## AlBa/hafnium silicate gate stack
r2SCAN with HSE06 band edges results
remark: a learned potential made the glass; doubtful
p-SBH: 5.27 eV